SiO2 on the polar faces of 4H-SiC, interstitial H (charge -1; 1.7 Å into the amorphous SiO2 from the interface at the C face (000-1) of 4H-SiC; nearest its centre are H at 0.0 Å, Si at 1.5 Å and H at 2.3 Å) in a stack
functional: PBEsol on HSE06 geometries
remark: atoms' shifts narrowly missed their lab check; one small model of the interface; atoms move off their sites
initial-state Si 2p binding energy shift due to the defect, for a single atom 3.3 Å from the defect centre: -0.40 eV
initial-state Si 2p binding energy shift due to the defect, for a single atom 3.4 Å from the defect centre: -0.59 eV
initial-state C 1s binding energy shift due to the defect, for a single atom 3.4 Å from the defect centre: -0.75 eV

clean α-Al<sub>2</sub>O<sub>3</sub>(0001) with an adsorbed N atom, adsorbate loading of 0.73 per nm²
functional: r²SCAN+rVV10
net Bader charge of the adsorbate: -0.53 e
VL shift upon adsorption: 0.15 eV
size of the Hirshfeld-partitioned spin moment on the adsorbed species: 0.82 Bohr magnetons

amorphous oxide with a metal composition of In:Ga:Zn = 4:1:1, O atom (bonded to 3 In and 1 Ga at 1.95 to 2.31 Å), quenched sample no. 2, free of defects
functional: HSE06 on r²SCAN geometries
remark: such values missed their lab check; a learned potential made the glass
¹⁷O quadrupolar coupling constant C_Q: -2.06 MHz

a free-standing (111) film of 5 cation layers cut from rhombohedral (R3) HfO2, indexed on a 5.1 × 5.1 × 5.1 Å cell, at -1.5% biaxial strain, bare, faces named by its polarization as cut
functional: r²SCAN+rVV10
remark: not checked against measurements; the film left that phase as it relaxed, and what it became depends on the search
average bond length of 3-fold coordinated O at the negative polar surface: 2.19 Å
mean net atomic charge from Bader analysis for oxygen bonded to 3 cations on the face at the negative end of the polarisation: -1.34 e
average bond length of 4-fold coordinated O at the negative polar surface: 2.18 Å
mean net atomic charge from Bader analysis for oxygen bonded to 4 cations on the face at the negative end of the polarisation: -1.34 e

W(110) with adsorbed SiCl<sub>4</sub> and no other surface species or termination layer, molecular adsorption, coverage 0.88 nm⁻²
functional: vdW-DF2
remark: the same calculation in r2SCAN+rVV10 missed its lab check; at best metastable, as a reacted form is lower in r2SCAN+rVV10
adsorption energy E<sub>ads</sub> (negative = exothermic): -0.38 eV

Al3Sc (space group Pm-3m), N migration by the interstitial mechanism, under 1 bar each of NH3 and H2, as if the solution stayed dilute and no compound formed
functional: r²SCAN + harmonic transition-state theory
remark: not checked against measurements; beyond the dilute limit, so only a formal value
log₁₀[Φ/(atoms m⁻¹ s⁻¹)] at 100 °C: 8.9
log₁₀[Φ/(atoms m⁻¹ s⁻¹)] at 400 °C: 15.5
log₁₀[Φ/(atoms m⁻¹ s⁻¹)] at 800 °C: 18.7

amorphous InGaZnO<sub>4</sub> with 6.9×10¹⁴ OH/cm², reaction O-AlMeCl* + H2O → O-AlCl(OH)* + CH4 (co-reactant's ligand exchange; following O-H* + AlMe2Cl → O-AlMeCl* + CH4; the grafted Al is bonded to one O and one OH of the surface), lateral cell area of 1.16 nm²
functional: transition-state theory on r²SCAN+rVV10
remark: this method missed its lab check on barriers; a higher saddle may lie on the way; one patch of a glass that a learned potential made; other bonds change too; the barrier may be largely the molecule's release from another site
log10 of the rate in s⁻¹ per unoccupied site for gas-phase reactant at 1 Torr crossing the barrier at 200 °C: -1.8
log10 of the rate in s⁻¹ per unoccupied site for gas-phase reactant at 1 Torr crossing the barrier at 300 °C: -1.1
log10 of the rate in s⁻¹ per unoccupied site for gas-phase reactant at 1 Torr crossing the barrier at 400 °C: -0.6
log10 of the rate constant in s⁻¹ from the adsorbed state at 100 °C: -3.8
log10 of the rate constant in s⁻¹ from the adsorbed state at 200 °C: -0.3
log10 of the rate constant in s⁻¹ from the adsorbed state at 300 °C: 2.0

polar orthorhombic zirconium(IV) oxide, Ir substitutional on Zr
functional: r²SCAN with HSE06 band edges
remark: the carriers may be the host's own; a charge may not be stable; a further charge may be stable
most positive stable charge state: 3 e

uncovered (110) face of molybdenum, surface Mo atom (bonded to 10 Mo, and to Br of the adsorbate; level with the adsorbate-free surface's top heavy atom; one of 2 alike) beside intact adsorbed HBr, coverage = 0.89/nm2
functional: PBEsol ΔSCF on r²SCAN+rVV10 geometries
remark: at best metastable, as a reacted form is lower
Mo 3d5/2 BE (vs. E<sub>F</sub>, one-point calibration to experiment): 227.72 eV
Mo 3d5/2 binding energy shift relative to the substrate peak: -0.18 eV

α-cristobalite SiO2(101) with 4.9 single silanols per nm², reaction O-Sn(NMe2)3* → O-Sn(NMe2)(NMeCH2)* + HNMe2 (hydrogen transfer between ligands; following O-H* + Sn(NMe2)4 → O-Sn(NMe2)3* + HNMe2; the grafted Sn is bonded to one O of the surface), 1.63 nm² cell
functional: RPBE//r²SCAN+rVV10
remark: not checked against measurements; other bonds change too
E<sub>rxn</sub> to fully separated products: -0.65 eV
reaction energy, final state = products on the surface before desorption: 0.23 eV
E<sub>des</sub> (product): -0.88 eV

TiN(100) (clean surface), reaction [C4H3S]* + Ru(tmm)(CO)3 → [C4H3S]Ru(tmm)(CO)2* + CO (Ru(tmm)(CO)3 = tricarbonyl(trimethylenemethane)ruthenium) at a full inhibitor layer of thiophene (bound by thiophene → C4H3S* + ½ H2; 3.9 per nm²), less one molecule per cell,, 1.78 nm² supercell, gas pressure 10 Pa
functional: transition-state theory on rev-vdW-DF2//r²SCAN+rVV10
remark: not checked against measurements; an unconfirmed saddle; with estimated vibrations
E<sub>a</sub>(from adsorbed state, 250 °C) in the Arrhenius rate law: 2.05 eV
log10 of the surface reaction rate constant relative to the adsorbed state, k in s⁻¹, T = 250 °C: -6.7
log10 of the reaction probability per impingement at T = 250 °C: -15.2

GaN (space group P63mc), I1 stacking fault on (0001), under 2% tensile biaxial strain in the plane
functional: DFT-r2SCAN
excess volume per unit fault area, ΔV/A: 0.009 Å
fault-induced potential step ΔV (electron potential energy), crossing towards the cation face: -0.124 eV